Computed values

| Crystal | Space group | System | Method | Result |
|---|---|---|---|---|
| GaAl2N3 | Cmc2_1, #36 | wavelength: 213, thickness: 1000, diameter: 30, bias: 2, gap: G0W0, bands: semilocal | a photodiode's simulation (drift-diffusion, with G0W0's gap and AMSET on r2SCAN's bands) | photodiode f_3dB 42.95 GHz; QE at 213 nm 100 %; η × f_3dB 42.94 GHz; J_sat 7735.4 A/cm² |
| Ca3LaH9 | P-3m1, #164 | wavelength: 450, thickness: 1000, diameter: 30, bias: 2, gap: HSE06, bands: semilocal | a photodiode's simulation (drift-diffusion, with HSE06's gap and AMSET on r2SCAN's bands) | photodiode f_3dB 13.05 GHz; QE at 450 nm 57 %; η × f_3dB 7.50 GHz; J_sat 2078.4 A/cm² |
| Cd8SnSi3O16 | C222, #21 | wavelength: 365, thickness: 1000, diameter: 30, bias: 2, gap: HSE06, bands: semilocal | a photodiode's simulation (drift-diffusion, with HSE06's gap and AMSET on r2SCAN's bands) | photodiode f_3dB 0.40 GHz; QE at 365 nm 53 %; η × f_3dB 0.21 GHz; J_sat 158.6 A/cm² |